Simulation summary

According to r²SCAN, Ba$_{4}$Si$_{2}$SeS$_{7}$ (space group P1) has a static dielectric constant κ of 13.4.
According to GGA-PBEsol, SnCoFeV (space group F-43m) (remark: without LO-TO splitting) has an ω$_{max}$(Γ) of 240 cm-1.
At the HSE06+D3(BJ) level, fluorine (space group Fmmm) (at 2 GPa) shows a cell volume per atom of 13.7 A^3/atom.
At the r2SCAN+D3(BJ) level, Zn$_{3}$CdRh$_{2}$ (space group Cmmm) shows a cell volume per atom of 14.2 A^3/atom.